Calculated properties

Crystal & Symmetry & System & Theory & Formation energy E_f [eV] \\
\hline
orthorhombic Nb2CN & #74 & neutral N on the C site (site 2 of 2), 32 atoms per supercell, pure elements as reference & PET-OMAD-S (machine-learned potential) & -1.34 \\